Simulation summary

transition-state theory on optB88-vdW//r2SCAN+rVV10 gives the reaction N-H* + AlHMe2 → N-AlMe2* + H2 (AlHMe2 = hydridodimethylaluminium) on amorphous Si3N4 with 4.3 NH2 and 4.3 NH per nm² (1.16 nm² cell, gas at 10 Pa) (remark: r2SCAN+rVV10 missed its lab check on sticking probabilities; a higher saddle may lie on the way; its edge-sharing tetrahedra may be unusually reactive; one patch of a glass that a learned potential made; the slab has a lower form) a log10 of the net rate per site in s⁻¹, ignoring competing reactions (150 °C) of 4.5, a log10 of the net rate per site in s⁻¹, ignoring competing reactions (250 °C) of 4.5, a log10 of the net rate per site in s⁻¹, ignoring competing reactions (350 °C) of 4.4 and a log10 of the net rate per site in s⁻¹, ignoring competing reactions (450 °C) of 4.4.
r2SCAN gives a Zn atom (bonded to 5 O at 1.97 to 2.34 Å) in a-InGaZnO4 (cooling rate 3 K/ps) (defect-free, quenched sample 7) (remark: such values missed their lab check; a learned potential made the glass) a quadrupole coupling C_Q of ⁶⁷Zn of 8.2 MHz and a field-gradient asymmetry η of 0.65.
r2SCAN+rVV10 predicts that the reaction Al-O + H2O → Al-OH + H-O of one molecule with one Al-O bond in non-crystalline Al2O3 (at one 1.78 Å bond picked as typical, with the attacked Al bonded to 5 O, and the leaving O to 3 Al at angles of 129° and 136° to the bond, at the transition state) (remark: a learned potential made the glass; other bonds change too; the attacked bond doesn't fully break; a higher saddle may lie on the way) has a distance from the attacked Al to the leaving O of 2.13 Å, a distance from the attacked Al to the molecule's O of 2.08 Å, a distance from the molecule's O to the transferred H of 1.21 Å and a distance from the leaving O to the transferred H of 1.12 Å.
binary-encounter-Bethe (BEB) theory on Hartree-Fock orbitals with an ωB97M-V threshold gives gaseous AuMe(NH3) (name: ammine(methyl)gold) (remark: not checked against measurements; Hartree-Fock's electronic state may differ from DFT's) a total electron-impact ionization cross section at 70 eV of 12.8 Å², a total electron-impact ionization cross section at 100 eV of 12.5 Å², a total electron-impact ionization cross section at 200 eV of 10.1 Å², a total electron-impact ionization cross section at 500 eV of 6.05 Å² and a total electron-impact ionization cross section at 1000 eV of 3.70 Å².
LAK on r2SCAN geometries gives an O atom (bonded to 1 In and 3 Zn; 2.53 Å from the defect) (the lower in coupling of 2 such) at interstitial H (charge -1; as H on metal; nearest metals In at 1.9 Å, Zn at 1.9 Å, Zn at 2.4 Å, In at 2.5 Å and Ga at 3.2 Å) in amorphous 5:1:6 indium-gallium-zinc oxide (remark: such values missed their lab check; a learned potential made the glass; usually not the lowest form at this charge) a quadrupole coupling C_Q of ¹⁷O of -3.02 MHz.
r2SCAN gives an In atom (bonded to 6 O at 2.03 to 2.32 Å) in amorphous ternary oxide containing indium and zinc in a mole ratio of 2 to 1 (defect-free, quenched sample 1) (remark: such values missed their lab check, which had only other elements; a learned potential made the glass) a quadrupole coupling C_Q of ¹¹⁵In of -247 MHz and a field-gradient asymmetry η of 0.41.
transition-state theory on HSE06-D3(BJ)//r2SCAN+rVV10 predicts that the reaction HfCp(NMe2)3 → Hf(C5H5)(NMe2)2* + NMe2* (opening one of the surface's Si-O bonds; HfCp(NMe2)3 = (cyclopentadienyl)tris(dimethylamido)hafnium) on amorphous SiO2 dried to 1.4 free OH per nm², with strained Si atoms exposed (1.45 nm² cell, gas at 10 Pa) (remark: r2SCAN+rVV10 missed its lab check on sticking probabilities; a lower path may exist; an unconfirmed saddle; one patch of a glass that a learned potential made; the adsorbed molecule has a nearly broken bond; the slab has a lower form; with estimated vibrations) has a log10 of the net rate per site in s⁻¹, ignoring competing reactions (150 °C) of 2.2, a log10 of the net rate per site in s⁻¹, ignoring competing reactions (250 °C) of 4.0, a log10 of the net rate per site in s⁻¹, ignoring competing reactions (350 °C) of 4.0 and a log10 of the net rate per site in s⁻¹, ignoring competing reactions (450 °C) of 4.0.
r2SCAN predicts that H bound to the Al vacancy in Os-Al compound OsAl (Pm-3m, cubic) (remark: not checked against measurements; the lone vacancy reconstructs, with one Os atom moved from its own site to a site of Al) has a log10 of the vacancies per host atom needed to trap half of the H (100 °C) of -12.2, a log10 of the vacancies per host atom needed to trap half of the H (400 °C) of -6.7 and a log10 of the vacancies per host atom needed to trap half of the H (800 °C) of -4.2.